{"compound": "Al₈Ca₃Y", "space_group": "P3m1", "system": "Si dopant on an Al site (site 3 of 4), 1 in 24", "method": "r2SCAN meta-GGA", "a [Å]": 5.623, "lattice parameter c [Å]": 9.072, "mean distance between the dopant and its 12 nearest neighbours [Å]": 3.027, "volume change per atom [%]": -0.720}
{"compound": "GeSnTe₂", "space_group": "Pmc2₁", "method": "DFT-LDA", "remark": "doubtful: it includes the strain energy of another functional's geometry", "ΔEf [eV atom⁻¹]": -0.13}
{"compound": "Pt₂Ru₃", "space_group": "I4/mmm", "system": "neutral Ru-on-Pt antisite, 25-atom cell, Pt-rich", "method": "SCAN", "remark": "doubtful: it includes the strain energy of another functional's geometry", "energy of formation [eV]": 0.11}
{"compound": "CoNi₂Si₃", "space_group": "P4/mmm", "method": "MVS", "reflectivity at 589 nm [%]": 52.45, "refractive index at 589 nm": 2.599, "optical extinction coefficient at a wavelength of 589 nm": 2.985, "refractive index at 193 nm": 3.641, "optical extinction coefficient at a wavelength of 193 nm": 2.166}